DFT results

Co$_{2}$AlSi$_{2}$ [P-3m1], +1.5% biaxial strain in the (10-10) plane; HSE12s; computed band gap: 0.00 eV
Ti$_{3}$Cu [Pm-3n]; MS2; electronic DOS in a window of about ±0.2 eV centered on the Fermi energy: 1.181 states/eV per atom
MgAl$_{2}$O$_{4}$ spinel [Fd-3m]; DFT-PBEsol; average ε$_{∞}$: 3.084; direction-averaged n(0): 1.756; optical anisotropy Δn (n$_{e}$ − n$_{o}$): 0.000 [measured: electronic permittivity 2.96 (square of refractive index), refractive index 1.723 (spinel, at 589 nm)]
MnIr$_{7}$ [Fm-3m]; PBEsol+SOC (remark: not the ground state); computed band gap: 0.00 eV